Simulation summary

Q: What does DFT-PBEsol give for a neutral chromium vacancy (VCr) in tetragonal RhIr2Cr (space group I4/mmm) (calculated in a cell of 32 atoms)?
A: The density of states within about 0.4 eV of the Fermi level is 1.052 states/eV per atom, the spin polarisation near the Fermi level is 11.27 %, the net spin moment of the cell is 5.983 μB and the largest spin moment on one atom is 1.190 μB.

Q: What does DFT-r2SCAN give for orthorhombic CuFe2Sc5 (space group Fmmm)?
A: The density of states within about 0.4 eV of the Fermi level is 1.069 states/eV per atom.

Task: estimate the DFT-r2SCAN result for substitutional lithium on the copper site (LiCu) (site 2 of 3) in orthorhombic Ga3Cu4MgCa2 (space group C222) (sublattice concentration 1/12).
Answer: density of states within about 0.4 eV of the Fermi level 0.448 states/eV per atom

Q: What does DFT (LDA) give for cubic Co7Mn (space group Fm-3m)?
A: The density of states within about 0.4 eV of the Fermi level is 1.593 states/eV per atom, the spin polarisation near the Fermi level is -16.93 % and the largest spin moment on one atom is 2.036 μB.

Q: What does r2SCAN-L give for monoclinic Nb11AsTe4 (space group Cm)?
A: The density of states within about 0.4 eV of the Fermi level is 0.603 states/eV per atom.

Task: estimate the DFT-HSE06 result for monoclinic AlAu4Ag4 (space group Cm).
Answer: density of states within about 0.4 eV of the Fermi level 0.246 states/eV per atom

Task: estimate the optB88-vdW result for Hf4NbMoC4N2 (space group C2).
Answer: density of states within about 0.4 eV of the Fermi level 0.365 states/eV per atom

Task: estimate the WC result for a neutral As vacancy in Sn6As2Se3S (space group P-1) (36-atom cell).
Answer: density of states within about 0.4 eV of the Fermi level 0.321 states/eV per atom

Q: What does DFT-r2SCAN give for Ge substituting for Ga (next to 8 Ga, 2 La and 2 Sc) in LaScGa6 (space group P4/mmm) (1 in 24)?
A: The density of states within about 0.4 eV of the Fermi level is 0.413 states/eV per atom.

Q: What does DFT-HSE06 give for a neutral interstitial nitrogen atom (N_i) in rhombohedral Ag4Pt3 (space group R3) (calculated in a cell of 28 atoms)?
A: The density of states within about 0.4 eV of the Fermi level is 0.323 states/eV per atom.

Q: What does vdW-DF-C09 give for orthorhombic Pt2Pd6Rh (space group Immm)?
A: The density of states within about 0.4 eV of the Fermi level is 1.738 states/eV per atom.

Q: What does DFT-HSE06 give for hexagonal PtRu4 (space group P6_3/mmc)?
A: The density of states within about 0.4 eV of the Fermi level is 0.735 states/eV per atom.

Q: What does LAK give for cubic Rh3MgB (space group Pm-3m)?
A: The density of states within about 0.4 eV of the Fermi level is 0.761 states/eV per atom.

Task: estimate the DFT-r2SCAN result for a neutral germanium vacancy (VGe) (5-fold site) in tetragonal Zn4AgCa2Ge3 (space group P-4m2) (calculated in a cell of 30 atoms).
Answer: density of states within about 0.4 eV of the Fermi level 0.239 states/eV per atom

Q: What does DFT-r2SCAN give for substitutional zinc on the gallium site (ZnGa) (5-fold site) in tetragonal Ga2CuPtSr (space group P4/nmm) (doped with 6.25% zinc)?
A: The density of states within about 0.4 eV of the Fermi level is 0.434 states/eV per atom.

Task: estimate the DFT-r2SCAN result for Ca4AuBi3 (space group P4/mmm).
Answer: density of states within about 0.4 eV of the Fermi level 0.276 states/eV per atom